Computed values

According to PBEsol, rhombohedral BaAl2TiO6 [No. 155] has an electron effective mass of 1.05 m_e.
According to r2SCAN, SnHgZn2Te2Se2 [P1] has an electron effective mass of 0.46 m_e.
According to rSCAN, cubic LiNbRhIn [No. 216] has an electron effective mass of 0.32 m_e.
According to BEEF-vdW, tetragonal sodium hydrogen selenide [No. 129] (remark: doubtful: it relaxed to a cell whose proportions differ from the given one's by over 8%) has an electron effective mass of 0.35 m_e.